Simulation summary

formula; symmetry; system; functional; elastic strain energy [meV atom⁻¹]; σ_uniaxial (tensile > 0) [GPa]
Al2CS; R3m; +0.5% uniaxial strain along [1-100]; PBE; 0.179; 0.931